{"compound": "Si(100)(2×1)-F, one F atop each dimer atom", "system": "etch step F(g) → F (on the site's own Sn), with none of the surface's bonds parted (the first reaction of F• near the Sn-Si back bond of (*Si)2SnF2; once the site has reacted with 1 F2; Sn in place of the reacting Si atom), A = 1.18 nm² per surface cell", "method": "r2SCAN+rVV10", "remark": "its electronic state is in doubt; the etchant has already bound at the start; the saddle may be that of another motion", "Sn-F separation at the saddle point (bond formed in the reaction) [Å]": 2.24, "lower bound on the imaginary frequency of the transition state [cm^-1]": 73}